Simulation summary

formula & space group & functional & result \\
\hline
Au4InGa2 & R-3m & r²SCAN & reflectivity (450 nm) 81 %; reflectivity (550 nm) 79 %; reflectivity (633 nm) 80 %; reflectivity (650 nm) 80 % \\
Cr1 Ga3 Ge2 Sc3 & P$\bar{6}$2m, hexagonal & r²SCAN & net spin moment 0.00 μ_B/atom \\
Cs3Pa2S7 & Cmmm & r2SCAN+rVV10 & closest Pa–S contact distance 2.50 angstrom; closest Cs–S contact distance 3.64 angstrom \\
TiSnSe4 & C2/m & r2SCAN+rVV10 & occupation n_3d per Ti atom 2.6; occupied Ti 3d band centre relative to E$_F$ -2.40 eV; occupation n_5s per Sn atom 1.3; occupied Sn 5s band centre relative to E$_F$ -7.80 eV; occupation n_5p per Sn atom 2.1; occupation n_4p per Se atom 4.5 \\